crystal	system	functional	remark	result
amorphous SiO₂ with 4.1 OH groups/nm²	C atom (in a molecule with no bond to the surface; bonded to 3 H and C; one of 2 alike) of intact adsorbed Hf(MeCp)2Me(OMe), coverage 0.69 per nm²	HSE06 ΔSCF on r²SCAN+rVV10 geometries	its lab check passed, but had no case like this; one small patch, and a learned potential made the glass; the surface is metastable, as it has a lower form	BE(C 1s) relative to E_vac of the surface prior to adsorption (single-line experimental calibration) 290.43 eV
fluorinated monoclinic HfO2(-111), with 18.3 F per nm²	C atom (bonded to H and 2 O) of intact adsorbed HCOOH, coverage 0.76 per nm²	r²SCAN ΔSCF on r²SCAN+rVV10 geometries	its lab check passed, but had no case like this; the surface is metastable, as it has a lower form; a bond of the surface opens; less sure, as electrons probably drifted into a level that the hole pulls down	BE(C 1s) relative to E_vac of the surface prior to adsorption (single-line experimental calibration) 296.51 eV
O(2×1)/Mo(110) with threefold-hollow adsorption at θ_O = 0.5	C atom (bonded to 3 H and N; one of 3 alike) of intact adsorbed NMe3, coverage 0.89 per nm²	r²SCAN ΔSCF on r²SCAN+rVV10 geometries	its lab check passed, but had no case like this	C 1s core-level binding energy (CLBE, Fermi-level reference, aligned to one measured peak) 285.50 eV
H_fcc/Ru(0001) at θ_H = 1	C atom (in C6H16N, which has no bond to the surface; bonded to 2 H, N and C; one of 3 alike) of reacted NEt3 (turned into C6H16N (with H from the slab, with no bond to the surface)), coverage 0.99 per nm²	RPBE ΔSCF on r²SCAN+rVV10 geometries	its lab check passed, but had no case like this; other products may be lower; the hole is probably overscreened in this small cell; a charge-transfer final state, so the main line may lie higher	C 1s core-level binding energy (CLBE, Fermi-level reference, aligned to one measured peak) 287.67 eV